Calculated properties

Compound & Symmetry & Case & Method & Independent-particle refractive index with SOC in the long-wavelength limit & Static birefringence Δn (IPA, with SOC) \\
\hline
ordered ZnSiSb$_{0.5}$As$_{1.5}$ & C2 & gap: G0W0, wavelength: 589, thickness: 500 & r2SCAN with spin-orbit coupling, by independent particles and with the shift to G0W0's gap, at long wavelengths & 3.32 & 0.085 \\
Ca$_2$Pt$_3$O$_8$ & R-3m & gap: HSE06, wavelength: 589, thickness: 500 & r2SCAN with spin-orbit coupling, by independent particles and with the shift to HSE06's gap, at long wavelengths & 2.21 & 0.213 \\